Calculated properties

DFT-LDA run on monoclinic Cd3LiCsO4 (space group Cm, No. 8) finished: effective mass of electrons = 0.22 m_0
DFT (PBEsol) run on BaCa2Br6 (space group P-31m) finished: effective mass of electrons = 0.34 m_0
vdW-DF-C09 run on trigonal Zn3HgCd2S6 (space group P3m1, No. 156) finished: effective mass of electrons = 0.12 m_0
mBEEF run on ScNbO4 (space group I41/a) finished: effective mass of electrons = 1.90 m_0
HISS run on Al6WO12 (space group R-3) (remark: doubtful) finished: effective mass of electrons = 6.13 m_0
GAM run on tetragonal AlBa2O3Br (space group P4/nmm, No. 129) finished: effective mass of electrons = 0.48 m_0
r2SCAN meta-GGA run on monoclinic Al2Cd4PNO4 (space group Cm, No. 8) finished: effective mass of electrons = 0.18 m_0
vdW-DF-cx run on orthorhombic AgYSSe (space group Cmm2, No. 35) finished: effective mass of electrons = 0.36 m_0
r²SCAN+rVV10 run on Cs2Hg3Hf2S8 (space group P-1) finished: effective mass of electrons = 0.53 m_0
DFT (PBEsol) run on tetragonal NbHf2LaO8 (space group I-4, No. 82) (remark: doubtful) finished: effective mass of electrons = 1.83 m_0
BEEF-vdW run on ZnIn3PTeSe3 (space group P1) finished: effective mass of electrons = 0.10 m_0
vdW-DF-C09 run on monoclinic Ag3ScAs2O8 (space group C2/m, No. 12) finished: effective mass of electrons = 0.36 m_0
r2SCAN meta-GGA run on orthorhombic Ca2SrSSe2 (space group Immm, No. 71) (remark: doubtful) finished: effective mass of electrons = 0.41 m_0
HSE06 hybrid DFT run on orthorhombic ZnCdGeO4 (space group Pmc2_1, No. 26) (remark: doubtful: it relaxed to a cell whose proportions differ from the given one's by over 8%) finished: effective mass of electrons = 0.26 m_0
r2SCAN meta-GGA run on orthorhombic SnHfGe2O8 (space group Imm2, No. 44) finished: effective mass of electrons = 0.29 m_0
HSE06 hybrid DFT run on rhombohedral BiFrBr6 (space group R-3, No. 148) finished: effective mass of electrons = 0.87 m_0
TASK run on TlMgScI2Br4 (space group C2) (remark: doubtful) finished: effective mass of electrons = 3.30 m_0
r2SCAN meta-GGA run on Pb2MgS3 (space group P-3m1) finished: effective mass of electrons = 0.30 m_0
AK13 run on tetragonal BiCaBaF (space group P4/nmm, No. 129) finished: effective mass of electrons = 0.98 m_0
r2SCAN meta-GGA run on orthorhombic InHg2KSe4 (space group I222, No. 23) finished: effective mass of electrons = 0.27 m_0
r2SCAN meta-GGA run on monoclinic Cd2Na4S2TeSe (space group Cm, No. 8) finished: effective mass of electrons = 0.17 m_0
r2SCAN meta-GGA run on trigonal ScLaCN2O2 (space group P3m1, No. 156) (remark: doubtful) finished: effective mass of electrons = 1.59 m_0
r2SCAN meta-GGA run on K2TeBr3Cl3 (space group Cm) (remark: doubtful) finished: effective mass of electrons = 0.73 m_0
r2SCAN meta-GGA run on trigonal Ta2BaS6 (space group P-31m, No. 162) (remark: doubtful) finished: effective mass of electrons = 0.92 m_0
DFT (PBEsol) run on cubic BiAuCaSr (space group F-43m, No. 216) (remark: doubtful: the gap is so narrow that the bands may be inverted) finished: effective mass of electrons = 0.56 m_0
HSE06 hybrid DFT run on triclinic Zn4Mg2Se3S2Te (space group P1, No. 1) finished: effective mass of electrons = 0.17 m_0
TASK run on cubic RuVP (space group F-43m, No. 216) finished: effective mass of electrons = 0.45 m_0
r2SCAN meta-GGA run on Ga3VO7 (space group R3m) (remark: doubtful) finished: effective mass of electrons = 5.11 m_0
r2SCAN meta-GGA run on monoclinic Zn4Sr3BaO8 (space group Pm, No. 6) finished: effective mass of electrons = 0.34 m_0
HSE06 hybrid DFT run on monoclinic Li5KF6 (space group C2/m, No. 12) finished: effective mass of electrons = 0.74 m_0
r2SCAN meta-GGA run on KGeF3 (space group P21/m) (remark: doubtful) finished: effective mass of electrons = 1.35 m_0
r²SCAN+D4 run on monoclinic Li3H3P2 (space group Pm, No. 6) (remark: doubtful) finished: effective mass of electrons = 0.57 m_0